| Compound | Space group | System | Theory | Remark | Result |
|---|---|---|---|---|---|
| CaMo3N5 | Pma2 | no spin | DFT (r2SCAN) | - | crystal density 6.16 g/cm³; crystal binding energy relative to isolated atoms 5.46 eV/atom; D(E$_F$) 0.583 per eV per atom |
| CaPb$_3$OSe$_3$ | P4/mmm | (111) facet | r2SCAN+rVV10 | perhaps lowered by a distortion | E$_{surf}$ 0.21 J m-2 |
| TiRu3B2 | Cm | - | DFT (r2SCAN) | - | cell volume per atom 11.4 Å^3/atom |
| BaNiTe$_3$ | P2$_1$/m | - | r2SCAN+rVV10 | - | magnetic moment 0.00 μB per atom |